First-principles data

monoclinic Mg2PdGa2 (space group C2/m)
functional: r2SCAN
remark: metallic, and in good metals electrons carry most of the heat
bulk modulus divided by modulus of rigidity: 3.32
speed of longitudinal sound waves: 4.36 km s⁻¹
S-wave velocity VS: 2.02 km s⁻¹
average acoustic velocity: 2.28 km s⁻¹
Debye temperature: 257 K
lower limit of lattice thermal conductivity: 0.67 W m-1 K-1